Calculated properties

Within r²SCAN+rVV10 shifted to the HSE06 gap, C₂₈H₂₈P₆ (P1̄, No. 2) is found to have an onset of direct absorption at 1 per μm of 3.93 eV, a calculated onset above band gap of 0.06 eV, an onset of direct absorption at 10 per μm of 4.16 eV, a direct absorption at 589 nm of 0.00 per μm and an efficiency of an ideal solar cell 0.5 μm thick by direct absorption of 0.1 %.
NaPuO(PO₄) (C2/c, No. 15) was studied in r²SCAN shifted to the HSE06 gap, where its onset of direct absorption at 1 per μm equals 3.19 eV, its calculated onset above band gap equals 0.40 eV, its onset of direct absorption at 10 per μm equals 3.33 eV, its direct absorption at 589 nm equals 0.00 per μm and its efficiency of an ideal solar cell 0.5 μm thick by direct absorption equals 2.6 %.
Within r²SCAN+rVV10 shifted to the HSE06 gap, C₁₈H₄CuF₁₀N₂O₄ (P1̄, No. 2) is found to have an onset of direct absorption at 1 per μm of 3.36 eV, a calculated onset above band gap of 0.00 eV, an onset of direct absorption at 10 per μm of 5.30 eV, a direct absorption at 589 nm of 0.00 per μm and an efficiency of an ideal solar cell 0.5 μm thick by direct absorption of 1.3 %.
Within r²SCAN shifted to the HSE06 gap, ordered Cd₀.₈Zn₀.₂F₂ (R3̄m, No. 166) is found to have an onset of direct absorption at 1 per μm of 5.86 eV, a calculated onset above band gap of 0.89 eV, an onset of direct absorption at 10 per μm of 6.68 eV, a direct absorption at 589 nm of 0.00 per μm and an efficiency of an ideal solar cell 0.5 μm thick by direct absorption of 0.0 %.
NiAl₂Br₈ (C2/c, No. 15) was studied in r²SCAN+U+rVV10 shifted to the HSE06 gap, where its onset of direct absorption at 1 per μm equals 3.60 eV, its calculated onset above band gap equals 0.07 eV, its onset of direct absorption at 10 per μm equals 3.79 eV, its direct absorption at 589 nm equals 0.00 per μm and its efficiency of an ideal solar cell 0.5 μm thick by direct absorption equals 0.9 %.
CsZnAcF₆ (Imma, No. 74) was studied in r²SCAN shifted to the HSE06 gap, where its onset of direct absorption at 1 per μm equals 8.29 eV, its calculated onset above band gap equals 1.30 eV, its onset of direct absorption at 10 per μm equals 9.16 eV, its direct absorption at 589 nm equals 0.00 per μm and its efficiency of an ideal solar cell 0.5 μm thick by direct absorption equals 0.0 %.
Within r²SCAN shifted to the HSE06 gap+SOC, BiNF₃ (C2/c, No. 15) is found to have an onset of direct absorption at 1 per μm of 5.87 eV, a calculated onset above band gap of 0.01 eV, an onset of direct absorption at 10 per μm of 6.06 eV, a direct absorption at 589 nm of 0.00 per μm and an efficiency of an ideal solar cell 0.5 μm thick by direct absorption of 0.0 %.
Within r²SCAN shifted to the HSE06 gap, Th(SeO₃)₂ (P2₁/c, No. 14) is found to have an onset of direct absorption at 1 per μm of 5.80 eV, a calculated onset above band gap of 0.23 eV, an onset of direct absorption at 10 per μm of 6.23 eV, a direct absorption at 589 nm of 0.00 per μm and an efficiency of an ideal solar cell 0.5 μm thick by direct absorption of 0.0 %.
Within r²SCAN+U shifted to the HSE06 gap, SrMgCo(PO₄)₂ (P1̄, No. 2) is found to have an onset of direct absorption at 1 per μm of 4.89 eV, a calculated onset above band gap of 0.06 eV, an onset of direct absorption at 10 per μm of 7.30 eV, a direct absorption at 589 nm of 0.00 per μm and an efficiency of an ideal solar cell 0.5 μm thick by direct absorption of 0.0 %.
Within r²SCAN shifted to the HSE06 gap, ZnTe₂O₅ (Pbcn, No. 60) is found to have an onset of direct absorption at 1 per μm of 3.81 eV, a calculated onset above band gap of 0.47 eV, an onset of direct absorption at 10 per μm of 4.12 eV, a direct absorption at 589 nm of 0.00 per μm and an efficiency of an ideal solar cell 0.5 μm thick by direct absorption of 0.6 %.
Cs₃BSe₃O₁₂ (P2₁/c, No. 14) was studied in r²SCAN shifted to the HSE06 gap, where its onset of direct absorption at 1 per μm equals 6.22 eV, its calculated onset above band gap equals 0.69 eV, its onset of direct absorption at 10 per μm equals 7.06 eV, its direct absorption at 589 nm equals 0.00 per μm and its efficiency of an ideal solar cell 0.5 μm thick by direct absorption equals 0.0 %.
CsNa₂Cl₃·2H₂O (C2/c, No. 15) was studied in r²SCAN shifted to the HSE06 gap, where its onset of direct absorption at 1 per μm equals 6.50 eV, its calculated onset above band gap equals 0.20 eV, its onset of direct absorption at 10 per μm equals 7.34 eV, its direct absorption at 589 nm equals 0.00 per μm and its efficiency of an ideal solar cell 0.5 μm thick by direct absorption equals 0.0 %.
Within r²SCAN shifted to the HSE06 gap, KNa3MoO5 (C2/m) is found to have an onset of direct absorption at 1 per μm of 4.52 eV, a calculated onset above band gap of 0.01 eV, an onset of direct absorption at 10 per μm of 4.79 eV, a direct absorption at 589 nm of 0.00 per μm and an efficiency of an ideal solar cell 0.5 μm thick by direct absorption of 0.0 %.
Within r²SCAN+U+rVV10 shifted to the HSE06 gap, In2TiF8 (C2/m) is found to have an onset of direct absorption at 1 per μm of 3.11 eV, a calculated onset above band gap of 0.14 eV, an onset of direct absorption at 10 per μm of 3.74 eV, a direct absorption at 589 nm of 0.00 per μm and an efficiency of an ideal solar cell 0.5 μm thick by direct absorption of 3.2 %.
RbCeBe₂Cl₈ (R3̄, No. 148) was studied in r²SCAN+U shifted to the HSE06 gap, where its onset of direct absorption at 1 per μm equals 5.62 eV, its calculated onset above band gap equals 0.81 eV, its onset of direct absorption at 10 per μm equals 7.43 eV, its direct absorption at 589 nm equals 0.00 per μm and its efficiency of an ideal solar cell 0.5 μm thick by direct absorption equals 0.0 %.
CaSnN₂ (R3̄m, No. 166) was studied in r²SCAN shifted to the HSE06 gap, where its onset of direct absorption at 1 per μm equals 2.95 eV, its calculated onset above band gap equals 0.18 eV, its onset of direct absorption at 10 per μm equals 4.03 eV, its direct absorption at 589 nm equals 0.00 per μm and its efficiency of an ideal solar cell 0.5 μm thick by direct absorption equals 4.9 %.
Within r²SCAN+rVV10 shifted to the HSE06 gap, HPOF₂ (Pbca, No. 61) is found to have an onset of direct absorption at 1 per μm of 9.14 eV, a calculated onset above band gap of 0.15 eV, an onset of direct absorption at 10 per μm of 9.27 eV, a direct absorption at 589 nm of 0.00 per μm and an efficiency of an ideal solar cell 0.5 μm thick by direct absorption of 0.0 %.
Tl₃IF₂ (P2₁/m, No. 11) was studied in r²SCAN shifted to the HSE06 gap+SOC, where its onset of direct absorption at 1 per μm equals 3.12 eV, its calculated onset above band gap equals 0.33 eV, its onset of direct absorption at 10 per μm equals 3.38 eV, its direct absorption at 589 nm equals 0.00 per μm and its efficiency of an ideal solar cell 0.5 μm thick by direct absorption equals 3.2 %.
Within r²SCAN+rVV10 shifted to the HSE06 gap, C5H6N2O2S (P-1) is found to have an onset of direct absorption at 1 per μm of 4.91 eV, a calculated onset above band gap of 0.02 eV, an onset of direct absorption at 10 per μm of 5.06 eV, a direct absorption at 589 nm of 0.00 per μm and an efficiency of an ideal solar cell 0.5 μm thick by direct absorption of 0.0 %.
Within r²SCAN+rVV10 shifted to the HSE06 gap, ordered Rb₂AuBr₀.₅Cl₀.₅ (P2/m, No. 10) is found to have an onset of direct absorption at 1 per μm of 3.50 eV, a calculated onset above band gap of 0.24 eV, an onset of direct absorption at 10 per μm of 3.62 eV, a direct absorption at 589 nm of 0.00 per μm and an efficiency of an ideal solar cell 0.5 μm thick by direct absorption of 1.2 %.
ordered Cs₀.₅Na₀.₅BF₄ (R3̄, No. 148) was studied in r²SCAN shifted to the HSE06 gap, where its onset of direct absorption at 1 per μm equals 10.90 eV, its calculated onset above band gap equals 0.69 eV, its onset of direct absorption at 10 per μm equals 11.34 eV, its direct absorption at 589 nm equals 0.00 per μm and its efficiency of an ideal solar cell 0.5 μm thick by direct absorption equals 0.0 %.
Within r²SCAN+rVV10 shifted to the HSE06 gap, CsTlIn₂Br₈ (I4̄, No. 82) is found to have an onset of direct absorption at 1 per μm of 4.17 eV, a calculated onset above band gap of 0.09 eV, an onset of direct absorption at 10 per μm of 4.26 eV, a direct absorption at 589 nm of 0.00 per μm and an efficiency of an ideal solar cell 0.5 μm thick by direct absorption of 0.0 %.
BaCaSe2 (R-3m) was studied in r²SCAN+rVV10 shifted to the HSE06 gap, where its onset of direct absorption at 1 per μm equals 3.31 eV, its calculated onset above band gap equals 0.61 eV, its onset of direct absorption at 10 per μm equals 3.48 eV, its direct absorption at 589 nm equals 0.00 per μm and its efficiency of an ideal solar cell 0.5 μm thick by direct absorption equals 1.7 %.
Within r²SCAN+rVV10 shifted to the HSE06 gap, CsMgScSe₃ (P2₁/m, No. 11) is found to have an onset of direct absorption at 1 per μm of 3.19 eV, a calculated onset above band gap of 0.43 eV, an onset of direct absorption at 10 per μm of 3.40 eV, a direct absorption at 589 nm of 0.00 per μm and an efficiency of an ideal solar cell 0.5 μm thick by direct absorption of 2.6 %.
CaZnF4 (I41/a) was studied in r²SCAN shifted to the HSE06 gap, where its onset of direct absorption at 1 per μm equals 7.83 eV, its calculated onset above band gap equals 0.07 eV, its onset of direct absorption at 10 per μm equals 8.60 eV, its direct absorption at 589 nm equals 0.00 per μm and its efficiency of an ideal solar cell 0.5 μm thick by direct absorption equals 0.0 %.
Within r²SCAN shifted to the HSE06 gap, SrPb₃F₈ (I4/mmm, No. 139) is found to have an onset of direct absorption at 1 per μm of 6.23 eV, a calculated onset above band gap of 0.26 eV, an onset of direct absorption at 10 per μm of 6.38 eV, a direct absorption at 589 nm of 0.00 per μm and an efficiency of an ideal solar cell 0.5 μm thick by direct absorption of 0.0 %.
Within r²SCAN shifted to the HSE06 gap, FrAl(SO₄)₂ (P3̄, No. 147) is found to have an onset of direct absorption at 1 per μm of 8.52 eV, a calculated onset above band gap of 1.13 eV, an onset of direct absorption at 10 per μm of 9.52 eV, a direct absorption at 589 nm of 0.00 per μm and an efficiency of an ideal solar cell 0.5 μm thick by direct absorption of 0.0 %.
MoO3 (R3c) was studied in r²SCAN shifted to the HSE06 gap, where its onset of direct absorption at 1 per μm equals 3.81 eV, its calculated onset above band gap equals 0.12 eV, its onset of direct absorption at 10 per μm equals 4.44 eV, its direct absorption at 589 nm equals 0.00 per μm and its efficiency of an ideal solar cell 0.5 μm thick by direct absorption equals 0.3 %.
Within r²SCAN+U shifted to the HSE06 gap, CrTaO₄ (I4₁md, No. 109) is found to have an onset of direct absorption at 1 per μm of 4.37 eV, a calculated onset above band gap of 0.34 eV, an onset of direct absorption at 10 per μm of 4.63 eV, a direct absorption at 589 nm of 0.00 per μm and an efficiency of an ideal solar cell 0.5 μm thick by direct absorption of 0.0 %.
Within r²SCAN shifted to the HSE06 gap, BaTeS₂O₈ (C2/m, No. 12) is found to have an onset of direct absorption at 1 per μm of 3.51 eV, a calculated onset above band gap of 0.05 eV, an onset of direct absorption at 10 per μm of 5.42 eV, a direct absorption at 589 nm of 0.00 per μm and an efficiency of an ideal solar cell 0.5 μm thick by direct absorption of 1.2 %.
Within r²SCAN+U shifted to the HSE06 gap, BaTm₂CoO₅ (Pnma, No. 62) (remark: 4f levels left out) is found to have an onset of direct absorption at 1 per μm of 4.03 eV, a calculated onset above band gap of 0.13 eV, an onset of direct absorption at 10 per μm of 5.30 eV, a direct absorption at 589 nm of 0.00 per μm and an efficiency of an ideal solar cell 0.5 μm thick by direct absorption of 0.0 %.
Within r²SCAN shifted to the HSE06 gap, monazite-type CaSO₄ is found to have an onset of direct absorption at 1 per μm of 8.75 eV, a calculated onset above band gap of 0.54 eV, an onset of direct absorption at 10 per μm of 8.89 eV, a direct absorption at 589 nm of 0.00 per μm and an efficiency of an ideal solar cell 0.5 μm thick by direct absorption of 0.0 %.